First-principles data

clean NiAl(110), surface Ni atom (bonded to 6 Al and 4 Ni, and to C of the adsorbate; 0.1 Å below the adsorbate-free surface's top heavy atom; one of 2 alike) beside reacted InMe3 (split into C2H6In (on Al and Ni) and CH3 (on Al and Ni)), adsorbate coverage of 1.08 per nm² by PBEsol ΔSCF on r2SCAN+rVV10 geometries (remark: its lab check passed, but had no case like this; other products may be lower) -> Ni 2p3/2 binding energy (referenced to the Fermi level, calibrated to one measured line) 852.61 eV, nickel 2p3/2 core-electron binding energy shift (ΔCEBE) from the same level in the substrate -0.26 eV
clean NiSi(010) (Pnma setting, b the shortest axis), surface Ni atom (bonded to 4 Si, and to S of the adsorbate; 0.2 Å above the adsorbate-free surface's top heavy atom) beside reacted SF6 (split into F3S (on Ni) and 3 × F (on Si)), adsorbate coverage of 0.89 per nm² by RPBE ΔSCF on r2SCAN+rVV10 geometries (remark: its lab check passed, but had no case like this; the thin slab distorts; the surface is metastable, as it has a lower form; its calibration, in a metal, may not carry over; other products may be lower) -> Ni 2p3/2 binding energy (referenced to the Fermi level, calibrated to one measured line) 854.05 eV